Relaxed structures from a DFT study of AlHF adsorbed on Al-terminated D023-ZrAl3(110)

They can include metastable forms and reference structures, such as a clean host or a free molecule. Learned potentials proposed many of the starting structures, and made any amorphous part.

A slab (Al67FHZr18), relaxed in rev-vdW-DF2 with the first 48 atoms held:
87
Lattice="12.1265 0 0 -0.2084 12.1247 0 0 0 25" pbc="T T F"
Al 6.063 0 6
Al 0.993 1.01 6
Al 8.05 2.021 6
Al 2.979 3.031 6
Al 10.036 4.042 6
Al 4.966 5.052 6
Al -0.104 6.062 6
Al 6.952 7.073 6
Al 1.882 8.083 6
Al 8.938 9.094 6
Al 3.869 10.104 6
Al 10.925 11.114 6
Al 3.529 0.505 7.417
Zr 10.662 1.439 7.417
Zr 5.437 2.602 7.417
Al 0.444 3.537 7.417
Al 7.502 4.546 7.417
Zr 2.508 5.481 7.417
Zr 9.41 6.644 7.417
Al 4.416 7.579 7.417
Al 11.474 8.588 7.417
Zr 6.481 9.523 7.417
Zr 1.256 10.685 7.417
Al 8.389 11.62 7.417
Al 6.063 0 8.834
Al 0.993 1.01 8.834
Al 8.05 2.021 8.834
Al 2.979 3.031 8.834
Al 10.036 4.042 8.834
Al 4.966 5.052 8.834
Al -0.104 6.062 8.834
Al 6.952 7.073 8.834
Al 1.882 8.083 8.834
Al 8.938 9.094 8.834
Al 3.869 10.104 8.834
Al 10.925 11.114 8.834
Zr 3.451 0.581 10.25
Al 10.584 1.516 10.25
Al 5.515 2.525 10.25
Zr 0.522 3.46 10.25
Zr 7.423 4.623 10.25
Al 2.43 5.558 10.25
Al 9.488 6.567 10.25
Zr 4.495 7.502 10.25
Zr 11.396 8.665 10.25
Al 6.403 9.599 10.25
Al 1.334 10.608 10.25
Zr 8.467 11.543 10.25
Al 6.066 -0.001 11.583
Al 8.051 2.022 11.584
Al 10.035 4.042 11.584
Al -0.103 6.068 11.576
Al 1.892 8.086 11.618
Al 3.867 10.1 11.582
Al 1.003 1.026 11.716
Al 2.966 3.022 11.716
Al 4.975 5.071 11.722
Al 6.937 7.062 11.723
Al 8.949 9.106 11.719
Al 10.907 11.091 11.741
Zr 5.446 2.603 13.049
Zr 9.409 6.634 13.047
Zr 1.288 10.675 13.045
Zr 10.661 1.438 13.06
Zr 2.489 5.486 13.056
Zr 6.479 9.535 13.06
Al 11.44 8.613 13.324
Al 3.468 0.598 13.368
Al 0.495 3.481 13.381
Al 7.432 4.613 13.421
Al 4.436 7.547 13.43
Al 8.454 11.554 13.41
Al 6.07 0.016 14.239
Al 8.05 2.021 14.239
Al 10.024 4.034 14.237
Al 11.996 6.016 14.223
Al 3.914 10.155 14.222
Al 1.83 7.978 14.371
Al 0.97 1.049 14.539
Al 2.961 3.027 14.544
Al 4.964 5.074 14.543
Al 6.933 7.069 14.544
Al 8.983 9.104 14.552
Al 10.938 11.107 14.589
Al 1.48 10.398 15.813
F 1.572 8.561 16.141
H 1.666 11.038 17.262

A slab (Al67FHZr18), relaxed in rev-vdW-DF2 with the first 48 atoms held:
87
Lattice="12.1265 0 0 -0.2084 12.1247 0 0 0 25" pbc="T T F"
Al 6.063 0 6
Al 0.993 1.01 6
Al 8.05 2.021 6
Al 2.979 3.031 6
Al 10.036 4.042 6
Al 4.966 5.052 6
Al -0.104 6.062 6
Al 6.952 7.073 6
Al 1.882 8.083 6
Al 8.938 9.094 6
Al 3.869 10.104 6
Al 10.925 11.114 6
Al 3.529 0.505 7.417
Zr 10.662 1.439 7.417
Zr 5.437 2.602 7.417
Al 0.444 3.537 7.417
Al 7.502 4.546 7.417
Zr 2.508 5.481 7.417
Zr 9.41 6.644 7.417
Al 4.416 7.579 7.417
Al 11.474 8.588 7.417
Zr 6.481 9.523 7.417
Zr 1.256 10.685 7.417
Al 8.389 11.62 7.417
Al 6.063 0 8.834
Al 0.993 1.01 8.834
Al 8.05 2.021 8.834
Al 2.979 3.031 8.834
Al 10.036 4.042 8.834
Al 4.966 5.052 8.834
Al -0.104 6.062 8.834
Al 6.952 7.073 8.834
Al 1.882 8.083 8.834
Al 8.938 9.094 8.834
Al 3.869 10.104 8.834
Al 10.925 11.114 8.834
Zr 3.451 0.581 10.25
Al 10.584 1.516 10.25
Al 5.515 2.525 10.25
Zr 0.522 3.46 10.25
Zr 7.423 4.623 10.25
Al 2.43 5.558 10.25
Al 9.488 6.567 10.25
Zr 4.495 7.502 10.25
Zr 11.396 8.665 10.25
Al 6.403 9.599 10.25
Al 1.334 10.608 10.25
Zr 8.467 11.543 10.25
Al 6.066 0.002 11.585
Al 8.047 2.019 11.585
Al 10.032 4.044 11.587
Al -0.102 6.059 11.582
Al 1.876 8.081 11.613
Al 3.869 10.099 11.575
Al 1.005 1.022 11.714
Al 2.97 3.015 11.709
Al 4.986 5.077 11.74
Al 6.941 7.061 11.721
Al 8.953 9.106 11.725
Al 10.914 11.098 11.722
Zr 10.649 1.442 13.049
Zr 2.483 5.481 13.046
Zr 1.272 10.687 13.049
Zr 5.431 2.61 13.064
Zr 9.415 6.636 13.062
Zr 6.478 9.534 13.051
Al 4.442 7.56 13.328
Al 3.473 0.565 13.387
Al 0.501 3.448 13.367
Al 7.445 4.612 13.401
Al 11.436 8.635 13.444
Al 8.457 11.556 13.421
Al 6.075 0.016 14.238
Al 8.048 2.023 14.242
Al 10.033 4.033 14.242
Al 11.995 6.029 14.224
Al 3.895 10.158 14.222
Al 1.909 8.204 14.384
Al 1.005 1.014 14.54
Al 2.994 2.993 14.538
Al 10.924 11.102 14.545
Al 4.981 5.059 14.586
Al 6.909 7.062 14.557
Al 8.949 9.101 14.551
Al 2.437 5.987 15.745
H 2.244 7.742 16.045
F 2.26 5.388 17.299

A slab (Al67FHZr18), relaxed in rev-vdW-DF2 with the first 48 atoms held:
87
Lattice="12.1265 0 0 -0.2084 12.1247 0 0 0 25" pbc="T T F"
Al 6.063 0 6
Al 0.993 1.01 6
Al 8.05 2.021 6
Al 2.979 3.031 6
Al 10.036 4.042 6
Al 4.966 5.052 6
Al -0.104 6.062 6
Al 6.952 7.073 6
Al 1.882 8.083 6
Al 8.938 9.094 6
Al 3.869 10.104 6
Al 10.925 11.114 6
Al 3.529 0.505 7.417
Zr 10.662 1.439 7.417
Zr 5.437 2.602 7.417
Al 0.444 3.537 7.417
Al 7.502 4.546 7.417
Zr 2.508 5.481 7.417
Zr 9.41 6.644 7.417
Al 4.416 7.579 7.417
Al 11.474 8.588 7.417
Zr 6.481 9.523 7.417
Zr 1.256 10.685 7.417
Al 8.389 11.62 7.417
Al 6.063 0 8.834
Al 0.993 1.01 8.834
Al 8.05 2.021 8.834
Al 2.979 3.031 8.834
Al 10.036 4.042 8.834
Al 4.966 5.052 8.834
Al -0.104 6.062 8.834
Al 6.952 7.073 8.834
Al 1.882 8.083 8.834
Al 8.938 9.094 8.834
Al 3.869 10.104 8.834
Al 10.925 11.114 8.834
Zr 3.451 0.581 10.25
Al 10.584 1.516 10.25
Al 5.515 2.525 10.25
Zr 0.522 3.46 10.25
Zr 7.423 4.623 10.25
Al 2.43 5.558 10.25
Al 9.488 6.567 10.25
Zr 4.495 7.502 10.25
Zr 11.396 8.665 10.25
Al 6.403 9.599 10.25
Al 1.334 10.608 10.25
Zr 8.467 11.543 10.25
Al 8.052 2.023 11.587
Al 10.032 4.041 11.589
Al 12.02 6.074 11.588
Al 1.895 8.083 11.571
Al 3.865 10.1 11.59
Al 5.858 12.121 11.587
Al 1.002 1.019 11.711
Al 2.979 3.033 11.694
Al 4.985 5.069 11.719
Al 6.937 7.059 11.725
Al 8.945 9.104 11.716
Al 10.905 11.097 11.735
Zr 5.452 2.594 13.047
Zr 2.5 5.498 13.046
Zr 9.412 6.629 13.049
Zr 10.663 1.442 13.071
Zr 6.469 9.532 13.056
Zr 1.27 10.662 13.06
Al 3.439 0.601 13.376
Al 0.499 3.508 13.395
Al 7.438 4.606 13.409
Al 4.469 7.525 13.426
Al 11.393 8.637 13.352
Al 8.435 11.564 13.393
Al 6.061 0.005 14.243
Al 8.058 2.02 14.242
Al 10.031 4.043 14.248
Al 12.01 6.067 14.245
Al 1.86 8.05 14.216
Al 3.901 10.121 14.238
Al 2.996 3.066 14.49
Al 4.983 5.065 14.543
Al 6.941 7.062 14.547
Al 8.953 9.107 14.538
Al 10.886 11.123 14.545
Al 0.94 1.109 14.664
Al 1.43 10.94 15.78
H 1.379 0.571 16.249
F 1.645 10.268 17.297

A slab (Al67FHZr18), relaxed in rev-vdW-DF2 with the first 48 atoms held:
87
Lattice="12.1265 0 0 -0.2084 12.1247 0 0 0 25" pbc="T T F"
Al 6.063 0 6
Al 0.993 1.01 6
Al 8.05 2.021 6
Al 2.979 3.031 6
Al 10.036 4.042 6
Al 4.966 5.052 6
Al -0.104 6.062 6
Al 6.952 7.073 6
Al 1.882 8.083 6
Al 8.938 9.094 6
Al 3.869 10.104 6
Al 10.925 11.114 6
Al 3.529 0.505 7.417
Zr 10.662 1.439 7.417
Zr 5.437 2.602 7.417
Al 0.444 3.537 7.417
Al 7.502 4.546 7.417
Zr 2.508 5.481 7.417
Zr 9.41 6.644 7.417
Al 4.416 7.579 7.417
Al 11.474 8.588 7.417
Zr 6.481 9.523 7.417
Zr 1.256 10.685 7.417
Al 8.389 11.62 7.417
Al 6.063 0 8.834
Al 0.993 1.01 8.834
Al 8.05 2.021 8.834
Al 2.979 3.031 8.834
Al 10.036 4.042 8.834
Al 4.966 5.052 8.834
Al -0.104 6.062 8.834
Al 6.952 7.073 8.834
Al 1.882 8.083 8.834
Al 8.938 9.094 8.834
Al 3.869 10.104 8.834
Al 10.925 11.114 8.834
Zr 3.451 0.581 10.25
Al 10.584 1.516 10.25
Al 5.515 2.525 10.25
Zr 0.522 3.46 10.25
Zr 7.423 4.623 10.25
Al 2.43 5.558 10.25
Al 9.488 6.567 10.25
Zr 4.495 7.502 10.25
Zr 11.396 8.665 10.25
Al 6.403 9.599 10.25
Al 1.334 10.608 10.25
Zr 8.467 11.543 10.25
Al 6.064 0.004 11.586
Al 8.05 2.019 11.588
Al 10.045 4.04 11.585
Al -0.104 6.075 11.568
Al 1.879 8.076 11.6
Al 3.863 10.106 11.585
Al 1.005 1.015 11.717
Al 2.963 3.009 11.733
Al 4.976 5.061 11.716
Al 6.95 7.07 11.7
Al 8.956 9.112 11.72
Al 10.913 11.098 11.725
Zr 10.649 1.439 13.048
Zr 9.424 6.634 13.046
Zr 6.473 9.541 13.044
Zr 5.44 2.606 13.071
Zr 2.488 5.487 13.053
Zr 1.266 10.668 13.06
Al 0.491 3.455 13.35
Al 3.474 0.544 13.385
Al 7.442 4.614 13.449
Al 4.509 7.498 13.358
Al 11.422 8.636 13.427
Al 8.452 11.558 13.411
Al 6.064 0.007 14.242
Al 8.048 2.018 14.242
Al 10.029 4.029 14.239
Al 11.982 6.039 14.209
Al 3.876 10.094 14.241
Al 1.904 8.091 14.255
Al 1.007 1.023 14.539
Al 2.982 2.978 14.538
Al 6.971 7.094 14.496
Al 8.95 9.109 14.541
Al 10.915 11.101 14.548
Al 5.01 5.034 14.638
Al 2.52 5.525 15.843
F 4.319 5.467 16.347
H 1.739 5.575 17.232

A slab (Al67FHZr18), relaxed in rev-vdW-DF2 with the first 48 atoms held:
87
Lattice="12.1265 0 0 -0.2084 12.1247 0 0 0 25" pbc="T T F"
Al 6.063 0 6
Al 0.993 1.01 6
Al 8.05 2.021 6
Al 2.979 3.031 6
Al 10.036 4.042 6
Al 4.966 5.052 6
Al -0.104 6.062 6
Al 6.952 7.073 6
Al 1.882 8.083 6
Al 8.938 9.094 6
Al 3.869 10.104 6
Al 10.925 11.114 6
Al 3.529 0.505 7.417
Zr 10.662 1.439 7.417
Zr 5.437 2.602 7.417
Al 0.444 3.537 7.417
Al 7.502 4.546 7.417
Zr 2.508 5.481 7.417
Zr 9.41 6.644 7.417
Al 4.416 7.579 7.417
Al 11.474 8.588 7.417
Zr 6.481 9.523 7.417
Zr 1.256 10.685 7.417
Al 8.389 11.62 7.417
Al 6.063 0 8.834
Al 0.993 1.01 8.834
Al 8.05 2.021 8.834
Al 2.979 3.031 8.834
Al 10.036 4.042 8.834
Al 4.966 5.052 8.834
Al -0.104 6.062 8.834
Al 6.952 7.073 8.834
Al 1.882 8.083 8.834
Al 8.938 9.094 8.834
Al 3.869 10.104 8.834
Al 10.925 11.114 8.834
Zr 3.451 0.581 10.25
Al 10.584 1.516 10.25
Al 5.515 2.525 10.25
Zr 0.522 3.46 10.25
Zr 7.423 4.623 10.25
Al 2.43 5.558 10.25
Al 9.488 6.567 10.25
Zr 4.495 7.502 10.25
Zr 11.396 8.665 10.25
Al 6.403 9.599 10.25
Al 1.334 10.608 10.25
Zr 8.467 11.543 10.25
Al 8.047 2.024 11.588
Al 10.037 4.044 11.616
Al 12.02 6.065 11.583
Al 1.882 8.087 11.586
Al 3.864 10.102 11.588
Al 5.854 12.121 11.574
Al 1.012 1.025 11.714
Al 2.968 3.018 11.718
Al 4.982 5.062 11.721
Al 6.944 7.051 11.726
Al 8.951 9.098 11.722
Al 10.902 11.091 11.736
Zr 10.643 1.462 12.998
Zr 2.508 5.496 13.047
Zr 5.437 2.585 13.052
Zr 9.428 6.629 13.073
Zr 6.467 9.517 13.05
Zr 1.232 10.706 13.081
Al 0.498 3.499 13.331
Al 8.426 11.567 13.326
Al 3.467 0.566 13.384
Al 4.484 7.509 13.426
Al 11.4 8.655 13.412
Al 7.49 4.559 13.469
Al -0.081 6.093 14.231
Al 1.882 8.091 14.241
Al 3.85 10.092 14.24
Al 5.807 12.091 14.222
Al 7.937 1.945 14.322
Al 10.112 4.088 14.39
Al 2.95 3.024 14.549
Al 4.98 5.048 14.54
Al 6.953 7.051 14.547
Al 1.025 1.015 14.563
Al 8.941 9.125 14.561
Al 10.909 11.123 14.633
Al 10.147 1.643 15.686
H 8.492 1.57 16.124
F 10.329 3.424 16.194
